Simulation summary

crystal	space group	case	theory	E_vac − E_F [eV]
intermetallic MoBe	Cmcm	(1 5 0) face	r²SCAN	4.64
yttrium iron silicide (YFe2Si2)	I4/mmm	(1 0 5) face	r²SCAN	3.70
zirconium nitride (Zr5N2)	C2/c	(3 1 -1) face	r²SCAN	2.95
A15 Ta3Au	Pm-3n	(211) surface	r²SCAN+rVV10	4.23
intermetallic K3Bi2	C2/c	(0 1 0) face	r²SCAN+rVV10	2.12
magnesium zirconium nitride (MgZr3N)	Cmcm	(0 1 0) face	r²SCAN	3.44
magnesium platinum germanide (Mg2Pt5Ge)	Pbam	(0 1 0) face	r²SCAN	4.86
ScSiI	P-3m1	(0001) face	r²SCAN+rVV10	4.35
ThTe	Pm-3m	(321) surface	r²SCAN+rVV10	2.83
actinium tin oxide (AcSnO)	P4/nmm	(1 0 2) face	r²SCAN	2.68
tantalum molybdenum boride (TaMoB)	Cmcm	(1 1 1) face	r²SCAN	4.60
intermetallic SrPt5	P6/mmm	(21-30) face	r²SCAN	4.05
Ti7Ta8WC16	P-1	(-311) surface	r²SCAN	3.62
barium magnesium silicide (BaMg6Si2)	P4/mmm	(1 0 3) face	r²SCAN	3.29
intermetallic La6Ir3Pd	P21/m	(1 0 -2) face	r²SCAN	2.81
Zr3GeN2	P63/mmc	(10-10) face	r²SCAN	2.96
intermetallic ZrAl2	Fd-3m	(1 0 0) face	r²SCAN	3.78
TaNb4W4	I4/mmm	(110) surface	r²SCAN	4.64
Rh5InGa4	P4/mmm	(110) surface	r²SCAN	4.77
tungsten molybdenum nickel boride (WMo2NiB3)	Cmcm	(1 3 0) face, nonmagnetic calculation	r²SCAN	4.90
intermetallic Ba9In4	I4/m	(3 1 0) face	r²SCAN	2.20
aluminum hafnium nitride (AlHf3N4)	Pm-3m	(1 1 0) face	r²SCAN+rVV10	2.60
intermetallic KMg5Pt2	Immm	(0 0 1) face	r²SCAN+rVV10	2.81
iridium nickel silicide (Ir2NiSi)	I4/mcm	(2 1 1) face	r²SCAN	5.03